Computed values

Calculations on cubic Ga2 La6 N1 O1 in Fm$\bar{3}$m with PBEsol yield a N(E) within ~0.4 eV of E$_F$ of 0.603 states/eV per atom.

Calculations on a neutral O vacancy (site 3 of 4) in CSiO4 in P21 (24-atom cell, from the pure elements) with PBEsol+D3(BJ) (remark: doubtful: it includes the strain energy of another functional's geometry) yield an E$_{form}$ of 4.89 eV.

Calculations on a neutral Ir interstitial in Sr2ScIr4Ge3 in P-4m2 (30-atom cell, from the pure elements) with PET-MAD-S 1.6 (machine-learned potential) yield an E$_{form}$ of 1.67 eV.

Calculations on tetragonal Au1 Fe2 Zr3 in P4/mmm with EAM (force field) yield an arithmetic mean of the Voigt and Reuss shear moduli of 40.11 GPa, an E$_{VRH}$ of 109.5 GPa, an elastic stiffness constant C$_{11}$ of 183.6 GPa, an elastic stiffness constant C$_{12}$ of 108.6 GPa, an elastic stiffness constant C$_{13}$ of 124.5 GPa and an elastic stiffness constant C$_{33}$ of 145.7 GPa.

With r2SCAN, we obtain for Ag substituting for Ir (site 1 of 2) in CrRuIr6 in P4/mmm (1 in 24) an energy of substitution of 1.76 eV.

Calculations on rhombohedral Ac1 Na1 Te2 in R$\bar{3}$m with HSE06 yield a theoretical lowest direct bandgap of 3.011 eV.

With LDA, we obtain for a neutral vacant aluminum site (VAl) (site 2 of 5) in tetragonal Al7 Cu1 Y2 in P4mm (supercell size: 30 atoms, reference: pure elements) (remark: doubtful: it includes the strain energy of another functional's geometry) an E$_{form}$ of 0.53 eV.

Calculations on a neutral vacant zinc site (VZn) (site 3 of 7) in trigonal Mg1 S5 Se3 Zn7 in P3m1 (periodic cell with 48 atoms) with r2SCAN yield a mean radial displacement of the defect's first coordination shell (positive outward) of -0.025 Å and a maximum change in position of a host atom of 0.261 Å.

With PET-OMat-S (machine-learned potential), we obtain for monoclinic Ni3 Pd1 Si2 Y4 in Cm a bulk modulus B$_0$ of 97 GPa.

With PBEsol, we obtain for orthorhombic Ca2 Sr1 Te3 in Immm a m$_h$* (harmonic average over directions) of 0.315 m_e, an arithmetic mean of the Voigt and Reuss shear moduli of 23.78 GPa, an E$_{VRH}$ of 59.27 GPa, a Hill-averaged Poisson ratio of 0.246 and a longitudinal acoustic velocity (polycrystalline average) of 3.904 km/s.

With HSE06, we obtain for the (100) tetragonal Bi1 Ti2 surface in I4/mmm (6.1 Å thick film) (remark: doubtful: it includes the strain energy of another functional's geometry) a surface energy γ of 1.39 J/m2.

Calculations on the (010) orthorhombic Al2 Ni2 Ru3 Ti3 surface in Amm2 (8.3 Å thick film) with r2SCAN yield a surface energy γ of 2.31 J/m2.

With r2SCAN, we obtain for the (100) orthorhombic Co1 Yb3 surface in Pnma (3.6 Å thick film) (remark: doubtful) a N(E) within ~0.2 eV of E$_F$ of 4.117 states/eV per atom and a spin polarization near E$_F$ of -60.99 %.

Calculations on a neutral Ir vacancy in IrPt in P4/nmm (32-atom cell, Pt-rich) with PET-OMat-S (machine-learned potential) yield an E$_{form}$ of 1.09 eV.

Calculations on Ag substituting for Ru in YRu2Ga2C in P4/mmm (1 in 8) with OFR2 (remark: doubtful: it includes the strain energy of another functional's geometry) yield an energy of substitution of 2.52 eV.

Calculations on the (010) monoclinic Br5 Sb1 Sr4 surface in C2/m (9.2 Å thick film) with r2SCAN yield a surface energy γ of 0.42 J/m2.